Calculated properties

* Ti₂Nb₅Mo (space group I4/mmm): HSE06 density of states within about 0.4 eV of the Fermi energy 1.113 states/eV per atom